Computed values

Task: estimate the vdW-DF-cx result for rutile NbO2 [P42/mnm] (remark: doubtful: it includes the strain energy of another functional's geometry).
Answer: energy difference ΔE with respect to the I41/a phase 25.35 meV/atom

Task: estimate the PET-OMat-S (machine-learned potential) result for Cu₂ZnO₄ [I4₁/amd, No. 141].
Answer: energy difference ΔE with respect to the I41/a phase -46.31 meV/atom